Computed values

HSE06 predicts that CsHg2InSe4 [I222] has a formation energy from the elements of -0.69 eV/atom.

LDA gives ZrTi3N4 [I4/mmm] a density of states within about 0.2 eV of the Fermi energy of 0.418 states/eV per atom.

PBEsol gives a film, in (110) orientation, of ScRbO2 (about 10 Å thick (on the ordered crystal's own axes)) a cell parameter a of 8.380 angstrom, a lattice constant b of 8.512 angstrom, a mean NN distance of 2.140 angstrom and an out-of-plane distance between the outermost atoms of 8.951 angstrom.

r2SCAN predicts that CuPd3Pt2 [P4/mmm, tetragonal] has a density of states within about 0.4 eV of the Fermi energy of 1.268 states/eV per atom.